Computed values

We ran rev-vdW-DF2 on SiH2N(CH3)2 adsorbed on Mo(111) and found that its closest N(ads)–Mo(surf) contact is 2.29 angstrom, its closest Si(ads)–Mo(surf) contact is 2.49 angstrom, its closest H(ads)–Mo(surf) contact is 1.92 angstrom, its d(C–N) in the adsorbate is 1.48 angstrom, its d(N–Si) in the adsorbate is 1.85 angstrom and its d(Si–H) in the adsorbate is 1.66 angstrom.